Computed values

Task: estimate the PW91 result for a 2D sheet of nickel dioxide (-1.5% biaxial strain in its plane) (remark: without LO-TO splitting).
Answer: highest phonon wavenumber at q = 0 (without LO–TO splitting) 657 cm⁻¹

Task: estimate the PBEsol result for cubic RuCo (space group Pm-3m, no. 221) (remark: without LO-TO splitting).
Answer: highest phonon wavenumber at q = 0 (without LO–TO splitting) 219 cm⁻¹